Calculated properties

r²SCAN+rVV10 run on Lu₂SiI₂ (R3̄m) finished: energy cost of exfoliation per unit area (ΔE_exf) = 13.8 meV Å⁻²
Band-to-band tunnelling model with HSE06 gap and PBE momentum matrix elements run on 20 um 3C-AlGa₃N₄ with 2E15/cm3 doping (remark: an upper limit) finished: log₁₀ of the tunnelling current density Jt at the breakdown voltage = -20 A/cm²
r²SCAN+rVV10 run on RbPb₂Br₅ (I4/mcm) finished: net magnetic moment μ = 0.0 μB/atom
DFT (r2SCAN) run on tungsten dinitride (P6̄m2) finished: net magnetic moment μ = 0.0 μB/atom
DFT (r2SCAN) run on MgWO₄·H₂O (C2/c) finished: high-frequency dielectric constant ε∞ (r2SCAN) = 2.71
VASP (PBEsol with hybrid band edges) run on SnS:Na (N_Na = 10^20.3 cm⁻³, T_growth = 700 °C, anion share = 1) (remark: in holes, at the solubility limit) finished: doping limit in cm⁻³ (log10) = 20.55
DFT-PBE run on rock-salt lanthanum monotelluride(100) (Fm3̄m) finished: surface formation energy = 0.4 J m⁻²
VASP (PBEsol with hybrid band edges) run on silicon grown at 1200 °C under a hydrogen partial pressure of 10^−3 bar with indium and arsenic concentrations of 10^17.5 and 10^20 cm⁻³ respectively (remark: in holes, at the solubility limit) finished: doping limit in cm⁻³ (log10) = 0.8359
DFT (r2SCAN) run on Ca₂CuAsF₂ (P6₃/mmc) finished: net magnetic moment μ = 0.0 μB/atom
r²SCAN+rVV10, against HSE06's band edges run on LiBaIn2I5 (Cmc21), interstitial H finished: donor transition level below the conduction band minimum = 1.21 eV, acceptor ionization energy = 1.33 eV, min(ET − EV, EC − ET) for the deepest defect level = 1.21 eV
VASP (PBE, k-mesh) run on uncharged OV defect in a (+0.5, +0.5, −1.5)%-strained 3C-SiC crystal finished: E_ZPL = 1.010 eV, total Huang–Rhys factor S = 1.13, radiative time constant τR = 77.9 ns
DFT-PBE run on LaPd (I4₁/amd) finished: density = 7.83 g/cm3, signed distance to the hull of all other phases (positive above) = 22 meV per atom, cohesive energy = 4.77 eV atom⁻¹, density of states at the Fermi energy = 0.95 per eV per atom
DFT (r2SCAN) run on Mg₃Pd (P6₃/mmc) finished: density = 3.84 g/cm3, signed distance to the hull of all other phases (positive above) = 26 meV per atom, cohesive energy = 2.70 eV atom⁻¹, density of states at the Fermi energy = 0.46 per eV per atom
r²SCAN+rVV10 run on CdI2-type magnesium iodide finished: calculated smallest direct gap = 4.44 eV
Our DFT code (r²SCAN) run on Ge in Si(001) at −4% strain under H at Δμ = −0.148 eV finished: surface energy σ = 0.428 J m⁻², threshold chemical potential for clearing = -1.03 eV, distance to the nearest boundary in the phase diagram = 0.042 eV, energy change on segregation = -0.0281 eV
hybrid DFT (HSE06) run on RbAcMo2O8 (I-4) finished: calculated band gap = 5.1 eV
DFT (r2SCAN) run on beryllium silicon nitride (P4₁2₁2) finished: high-frequency dielectric constant ε∞ (r2SCAN) = 4.14
r²SCAN+rVV10 run on L21 ScAu₂In(100) finished: surface formation energy = 1.6 J m⁻²
hybrid DFT (HSE06) run on TlI (Cmcm) finished: calculated band gap = 2.6 eV [experiment: band gap = 2.8 eV]
RPBE run on +0.5% strained Pt₃In/Re(0001) surface at 250 °C finished: minimum energy change for swapping with a second-layer atom = 0.81 eV, ΔE_ads(CO) = -0.751 eV
DFT (r2SCAN) run on γ-sodium aluminate finished: cell volume per atom = 12 Å3/atom
a fit to the RPA's screening (on r²SCAN's bands) run on LiMgH₃ (R3c) finished: screening parameter μ = 1.17 Å⁻¹
RPBE run on ThScSb(001) (I4/mmm) (remark: on (001), nearest to Th) finished: dissociative adsorption barrier of gas-phase N₂ (RPBE) = 0.02 eV, ΔE‡(N₂* dissociation, RPBE) = 1.07 eV, DFT-RPBE transition state energy for dissociative chemisorption of N₂ = 0.02 eV, DFT-RPBE energy of side-by-side N₂ dissociation products = -2.85 eV
Our DFT code (PBEsol) run on SiO2: α-quartz with 1 O and 3 H added, and 1 Si removed, structure 41a4f3 finished: total energy change from the initial state = -11.55 eV